compound & space group & theory & volume [Å³/atom] \\
\hline
Ca-Au-Sn compound CaAu2Sn2 & #12 & r2SCAN & 24.5 \\